compound	system	method	remark	HOMO energy relative to the vacuum level on the atom's side [eV]	lowest unoccupied level relative to vacuum on the atom side [eV]
single Au atom on unsupported 1H-phase WS$_2$ monolayer with one substitutional O at an upper-face S site	where it lands from above, in a periodic sheet of 81 atoms	r2SCAN+rVV10	-	-5.48	-4.60
one Ta atom on free-standing monolayer InSe with one Se vacancy in the upper face	where it lands from above, in a periodic sheet of 63 atoms	r2SCAN+rVV10	-	-5.39	-4.33
one Ru atom adsorbed on 2% biaxially tensile-strained free-standing pristine monolayer 1H-MoS$_2$	where it lands, in a periodic sheet of 81 atoms	HSE06+rVV10 on r2SCAN+rVV10 geometries	-	-5.49	-4.36
one Ga atom on free-standing monolayer 1T-HfSe2 with one Se vacancy in the upper face	where it lands from above, in a periodic sheet of 47 atoms	HSE06+rVV10 on r2SCAN+rVV10 geometries	the spin state depends on the k-mesh	-4.97	-4.69
one Y atom on free-standing monolayer h-BN with a six-atom hole (one ring)	where it lands, in a periodic sheet of 66 atoms	HSE06+rVV10 on r2SCAN+rVV10 geometries	-	-5.82	-3.31
one Cu atom adsorbed on 6% biaxially tensile-strained free-standing pristine monolayer 1H-WSe$_2$	where it lands, in a periodic sheet of 81 atoms	HSE06+rVV10 on r2SCAN+rVV10 geometries	the spin state depends on the k-mesh	-4.60	-4.32
one Sb atom on free-standing monolayer 1H-WSe2 with two neighbouring empty Se columns	where it lands, in a periodic sheet of 77 atoms	HSE06+rVV10 on r2SCAN+rVV10 geometries	-	-5.47	-4.87
single Na atom on freestanding 1H-phase WSe$_2$ monolayer with two Se vacancies on opposite faces at nearest sites	where it lands, in a periodic sheet of 79 atoms	r2SCAN+rVV10	-	-4.19	-3.75